Calculated properties

We ran DFT (r2SCAN) on Ba₂SnPbOs₂O₁₂ [C2, #5] and found that its density of states within about 0.4 eV of the Fermi energy is 0.302 states/eV per atom and its enthalpy of mixing ΔH_mix from the P312 end members BaPbOsO₆ and BaSnOsO₆ is -11.50 meV per atom. We ran DFT-PBEsol on the Hf₆Sn₂Ge(101̄0) surface [P6̄2m, #189] (t_film = 6.5 Å) and found that its workfunction is 4.13 eV. We ran MACE-MPA-0 (machine-learned potential) on the ZrTi₂VN₄(112̄0) surface [R3̄m, #166] (t_film = 7.5 Å) and found that its surface energy γ is 2.06 J/m2. When the InSn₃(112̄0) surface [P6̄m2, #187] (t_film = 8.2 Å) is calculated with DFT (r2SCAN), the workfunction is 4.01 eV. When Cs₂Sr₄BiSbO₁₀ [C2/m, #12] is calculated with DFT (r2SCAN) (remark: doubtful), the hole effective mass (harmonic mean over directions) is 2.837 mₑ. When SrIrCoB₂ [I4̄m2, #119] is calculated with hybrid DFT (HSE06) (remark: doubtful: it includes the strain energy of another functional's geometry), the enthalpy of formation is -0.39 eV per atom. We ran DFT (r2SCAN) on Hf substituting for Ru in RuO2 [Pa-3] (1 in 8) (remark: doubtful) and found that its energy of substitution is -6.11 eV. When a B_Pt center (site 1 of 3) in PtS [P4₂/m, #84] (on 1 of 16 sublattice sites) is calculated with PET-OMat-S (machine-learned potential), the energy of substitution is 2.57 eV. When NaZr₃O₆ [Cm, #8] is calculated with GAM, the density of states within about 0.4 eV of the Fermi energy is 0.366 states/eV per atom. We ran r²SCAN+rVV10 on a Fᵢ⁰ center in Sr₃NiPtO₆ [R3̄c, #167] (44-atom cell, μ_i = μ_i(pure element)) (remark: doubtful: it includes the strain energy of another functional's geometry) and found that its energy of formation is -1.64 eV. When the VSiSb(100) surface [P4/nmm, #129] (t_film = 3.5 Å) is calculated with HSE12s, the electron affinity is 4.15 eV. We ran HSEsol on a sheet of Ge6SnTe8 [R-3] (2 layers) and found that its calculated band gap is 0.39 eV.